Simulation summary

rev-vdW-DF2 run on HfPt3Se5Te3 (P3m1) finished: density of states within about 0.4 eV of the Fermi energy = 0.307 states/eV per atom